Simulation summary

crystal & case & method & remark & result \\
\hline
near-interface V_C at the polar faces of 4H-SiC under nitrided SiO$_{2}$ & 0.8 Å into the 4H-SiC from interface 2, the C face, (000-1), of 4H-SiC against nitrided SiO2, at a site bonded to 1 O + 3 Si & HSE06 & one site in one model; this method missed its lab check & A$_{iso}$(29Si) of the atom with the highest spin population, q = -1 -452.9 MHz \\
V_Si near the Al$_{2}$O$_{3}$/Si(001) interface & 8.6 Å into the Si from interface 2, the lower (001) face of Si against Al2O3, at a site bonded to 4 Si & HSE06 & one site in one model; this method missed its lab check & A$_{iso}$(29Si) of the atom with the highest spin population, q = -1 -312.7 MHz \\
interstitial H near the Si(111)/SiO$_{2}$ interface & 0.8 Å into the Si from interface 1, bonded to 2 Si at charge +1, bonded to 1 Si at charge -1 & HSE06 & one site in one model; this method missed its lab check & A$_{iso}$(29Si) of the atom with the highest spin population, q = 0 -108.9 MHz \\
O vacancy with 2 La in place of 2 Hf beside it near the interface of orthorhombic HfO2(100) on amorphous SiO2 & in o-HfO$_{2}$, 0.3 Å away from interface 1 & HSE06 & one site in one model; this method missed its lab check & A$_{iso}$(29Si) of the atom with the highest spin population, q = -1 -1429.8 MHz \\
H interstitial at the SiO$_{2}$/Si$_{0.75}$Ge$_{0.25}$(001) interface (Si$_{0.75}$Ge$_{0.25}$ strained to Si) & depth of 0.6 Å in amorphous SiO$_{2}$ from interface 1, 1 Si neighbor(s) in charge state +1, 1 Si neighbor(s) in charge state -1 & HSE06 & one site in one model; its rebonding leaves an atom further out short of a bond; this method missed its lab check & A$_{iso}$(29Si) of the atom with the highest spin population, q = 0 -223.5 MHz \\
near-interface Si vacancy with added H at Si$_{4}$O$_{5}$N$_{2}$ on Si(001) & depth in Si = 3.4 Å, relative to interface 1 & HSE06 & one site in one model; this method missed its lab check & A$_{iso}$(29Si) of the atom with the highest spin population, q = -2 -697.3 MHz \\
V_Si-3H complex near the Si$_{3}$N$_{4}$/Si(001) interface & depth in Si = 3.8 Å, relative to interface 1 & HSE06 & one site in one model; this method missed its lab check & A$_{iso}$(29Si) of the atom with the highest spin population, q = 0 -280.0 MHz \\
N vacancy near the interface of SiO2 on Si3N4 (model 2) & 6.3 Å deep in the a-Si$_{3}$N$_{4}$ layer measured from interface 2, bonded to 3 Si & HSE06 & one site in one model; this method missed its lab check & A$_{iso}$(29Si) of the atom with the highest spin population, q = 0 -1033.5 MHz \\
interstitial O near the Si(001)/HfSiO$_{4}$ interface & 0.8 Å into the Si from interface 2, the lower (001) face of Si against HfSiO4, bonded to 2 Si at charge 0, bonded to 1 Hf + 1 Si at charge -2 & HSE06 & one site in one model; its depth differs with its charge; this method missed its lab check & A$_{iso}$(29Si) of the atom with the highest spin population, q = -1 -355.3 MHz \\